formula & symmetry & case & functional & remark & electronic density of states near the Fermi level (within about 0.2 eV) [states/eV per atom] \\
\hline
tetragonal ZrAu₂(100) slab & I4/mmm, #139 & film thickness 5.3 Å & r2SCAN+SOC & doubtful & 0.601 \\